{"formula": "InGaZnO4", "sg": "P2/m", "case": "F on O's site next to N on O's site, with its cations ordered, in its lowest form at each charge", "xc": "HSE06", "remark": "the pair may not be bound; the supercell may bias an open shell's anisotropy; not checked against measurements", "change in formation energy at a hydrostatic volume change of -1.5% (charge +3, Fermi level at the valence band top) [meV]": 306, "change in formation energy at a hydrostatic volume change of +1.5% (charge +3, Fermi level at the valence band top) [meV]": -309, "change in formation energy at -2% biaxial strain in the (001) plane (charge +3, Fermi level at the valence band top) [meV]": -228, "change in formation energy at +2% biaxial strain in the (001) plane (charge +3, Fermi level at the valence band top) [meV]": 143, "change in formation energy at -1% strain under uniaxial stress along [100] (charge +3, Fermi level at the valence band top) [meV]": -5, "change in formation energy at +1% strain under uniaxial stress along [100] (charge +3, Fermi level at the valence band top) [meV]": -2}